{"formula": "O at the Σ11 (113)[1-10] symmetric tilt grain boundary in fcc Rh", "case": "1.19 solute atoms per nm²", "xc": "PBEsol", "remark": "the same calculation in r2SCAN missed its lab check", "most negative segregation energy among the sites, from the most stable site in bulk Rh (negative = attractive) [eV]": -0.71}